Computed values

According to DFT (PBEsol), Ir2NpSi2 in P4/nmm (uniaxial strain ∥ [001]: +2.25%) (remark: not the ground state) has a mean lateral strain ε_lat of -0.770 %. According to r2SCAN meta-GGA, AlPt8 in I4/mmm (uniaxial strain ∥ [001]: -2%) has a mean lateral strain ε_lat of 0.866 %. At the r2SCAN meta-GGA level, V3Pd2Pt in P4/mmm (+1.6% uniaxial strain along [110]) shows a mean lateral strain ε_lat of -0.590 %. At the r2SCAN meta-GGA level, S3Se2Zn5 in R3m (uniaxial strain ∥ [0001]: -0.75%) shows a mean lateral strain ε_lat of 0.187 %. At the r2SCAN+D3(BJ) level, InSbSSe2 in P3m1 (-0.5% uniaxial strain along [11-20]) shows a mean lateral strain ε_lat of 0.188 %. According to HSE06 hybrid DFT, CdS6Zn5 in R3 (uniaxial strain ∥ [11-20]: +3%) has a mean lateral strain ε_lat of -0.882 %. According to r2SCAN meta-GGA, Co6Ge6Ti in P6/mmm (uniaxial strain ∥ [0001]: -1.5%) has a mean lateral strain ε_lat of 0.479 %. At the r2SCAN meta-GGA level, AlIn6Sb7 in R3m (uniaxial strain ∥ [0001]: -1%) shows a mean lateral strain ε_lat of 0.228 %.